First-principles data

With ωB97X-D3(BJ), we obtain for gaseous Pt(CH3)2CpCl a μ of 5.12 D.
With r²SCAN+rVV10, we obtain for wurtzite AlN with Zn on 8.33% of the cation sites and Zr on 8.33% of the cation sites ((0001) film at +2% biaxial strain, one quasi-random Al40Zn4Zr4N48 cell, single domain) (remark: this method missed its lab check) a clamped-film piezoelectric coefficient d33,f along the film normal of 8.31 pm/V.